Simulation summary

Task: estimate the r2SCAN result for La4Ag3Zn (P4/mmm).
Answer: formation energy -0.28 eV/atom

Q: What does PBEsol give for Pb4CdHgS4Se2 (P1)?
A: The formation energy is -0.44 eV/atom.

Q: What does r2SCAN give for CdMg2Se2Te (Cmc21)?
A: The formation energy is -1.12 eV/atom.

Task: estimate the SevenNet-l3i5 (machine-learned potential) result for Sc2CAs (P6_3/mmc).
Answer: formation energy -0.94 eV/atom

Q: What does PBEsol give for Ra2Be4As3P (Amm2)?
A: The formation energy is -0.61 eV/atom.

Q: What does mBEEF give for LiScSSe (P3m1)?
A: The formation energy is -1.86 eV/atom.

Q: What does PBEsol+D3(BJ) give for BeZn3Se4 (I-42m)?
A: The formation energy is -0.64 eV/atom.

Task: estimate the r²SCAN+D3(BJ)-ATM result for Cs2Ag2ZnHgSe4 (C222).
Answer: formation energy -0.74 eV/atom